Compound; Space group; Functional; Result
BaSiTeO6; P-6c2; DFT (PBEsol); "Voigt–Reuss–Hill shear modulus 51.33 GPa; VRH Young's modulus 133.6 GPa; second-order elastic constant C11 240.8 GPa; second-order elastic constant C12 110.4 GPa; second-order elastic constant C13 54.23 GPa"
CsRbK2Cl4; P2/m; DFT (PBEsol); "Voigt–Reuss–Hill shear modulus 8.43 GPa; VRH Young's modulus 21.65 GPa; VRH Poisson's ratio 0.283; speed of sound (longitudinal, polycrystalline) 3.235 km s⁻¹; transverse elastic wave velocity in the polycrystal 1.779 km s⁻¹"